Within r²SCAN+rVV10, cubic In16SbAs15 in I-43m, cubic is found to have a bulk elastic modulus of 59 GPa.
Within r²SCAN+rVV10, monoclinic MoCd11As24 in P2, monoclinic is found to have a bulk elastic modulus of 48 GPa.
Within r²SCAN+rVV10, tetragonal silver tungsten sulfide in I-42m, tetragonal is found to have a bulk elastic modulus of 25 GPa.
Within r²SCAN, rhombohedral NaGdSe2 in R-3m, rhombohedral is found to have a bulk elastic modulus of 41 GPa.